Computed values

Compound & Case & Functional & Remark & Quadrupole coupling C_Q of ¹⁷O [MHz] \\
\hline
amorphous InGaZnO4 of low density (5.53 g/cm³) & O atom (bonded to 1 In, 1 Ga and 1 Zn at 1.82 to 2.15 Å), defect-free, quenched sample 4 & HSE06 on r2SCAN geometries & such values missed their lab check; a learned potential made the glass & 6.08 \\